First-principles data

[rev-vdW-DF2] transfer of PF3 from adsorbed Mo(PF3) to the Mo(110) surface, leaving a Mo adatom (remark: this method puts whole depositions too far uphill): reaction energy (each species adsorbed separately) = 0.26 eV